{"formula": "Rb₃CuO₂F₂", "sg": "Immm", "xc": "r2SCAN+rVV10", "density [g/cm³]": 4.15, "energy above competing phases [meV/atom]": 30, "cohesive energy [eV/atom]": 3.75}
{"formula": "delafossite LuAgO2", "sg": "R-3m", "xc": "DFT-r2SCAN", "density [g/cm³]": 8.38, "energy above competing phases [meV/atom]": -4, "cohesive energy [eV/atom]": 5.69}
{"formula": "Sc₄Ni₂Rh₂SnTe₃", "sg": "Cmm2", "xc": "r2SCAN+rVV10", "density [g/cm³]": 7.09, "energy above competing phases [meV/atom]": 37, "cohesive energy [eV/atom]": 5.10}
{"formula": "Hf4SbN4Br2", "sg": "R-3m", "xc": "r2SCAN+rVV10", "density [g/cm³]": 9.14, "energy above competing phases [meV/atom]": 41, "cohesive energy [eV/atom]": 6.45, "states at Fermi level [per eV per atom]": 0.10}
{"formula": "In₂Ga₃O₇", "sg": "P2₁/m", "xc": "DFT-r2SCAN", "density [g/cm³]": 6.40, "energy above competing phases [meV/atom]": 84, "cohesive energy [eV/atom]": 4.63}
{"formula": "Ag₂MgSnTe₄", "sg": "I4̄", "xc": "DFT-r2SCAN", "density [g/cm³]": 5.36, "energy above competing phases [meV/atom]": -1, "cohesive energy [eV/atom]": 2.86}
{"formula": "Y₃CP", "sg": "C2/m", "xc": "DFT-r2SCAN", "density [g/cm³]": 4.37, "energy above competing phases [meV/atom]": 61, "cohesive energy [eV/atom]": 5.61, "states at Fermi level [per eV per atom]": 0.50}
{"formula": "Ti₂Mo₂N₃", "sg": "I4/mmm", "xc": "DFT-r2SCAN", "density [g/cm³]": 7.32, "energy above competing phases [meV/atom]": 76, "cohesive energy [eV/atom]": 6.19, "states at Fermi level [per eV per atom]": 0.37}
{"formula": "BeB2CN4", "sg": "I-42m", "xc": "DFT-r2SCAN", "density [g/cm³]": 3.43, "energy above competing phases [meV/atom]": 98, "cohesive energy [eV/atom]": 6.26}
{"formula": "La4CON2", "sg": "I4/mmm", "xc": "DFT-PBEsol", "density [g/cm³]": 6.94, "energy above competing phases [meV/atom]": 134, "states at Fermi level [per eV per atom]": 0.32}
{"formula": "CsLi₁₁B₂P₂(PO₄)₄", "sg": "Imm2", "xc": "r2SCAN+rVV10", "density [g/cm³]": 2.42, "energy above competing phases [meV/atom]": 116, "cohesive energy [eV/atom]": 4.97}
{"formula": "BaMgSn", "sg": "P4/nmm", "xc": "DFT-r2SCAN", "density [g/cm³]": 4.67, "cohesive energy [eV/atom]": 3.02, "states at Fermi level [per eV per atom]": 0.084}
{"formula": "Pt₂Sn₃Sb", "sg": "Pn3̄m", "xc": "DFT-r2SCAN", "density [g/cm³]": 10.40, "energy above competing phases [meV/atom]": 105, "cohesive energy [eV/atom]": 4.31, "states at Fermi level [per eV per atom]": 0.55}
{"formula": "SrZn₂P₂", "sg": "P3̄m1", "xc": "DFT-r2SCAN", "density [g/cm³]": 4.55, "energy above competing phases [meV/atom]": -98, "cohesive energy [eV/atom]": 3.14}
{"formula": "Pd₃S₂", "sg": "R32", "xc": "DFT-r2SCAN", "density [g/cm³]": 7.41, "energy above competing phases [meV/atom]": 114, "cohesive energy [eV/atom]": 3.92, "states at Fermi level [per eV per atom]": 0.36}
{"formula": "TiTa₃N₄", "sg": "P6̄m2", "xc": "DFT-PBEsol", "density [g/cm³]": 12.95, "energy above competing phases [meV/atom]": 102, "states at Fermi level [per eV per atom]": 0.48}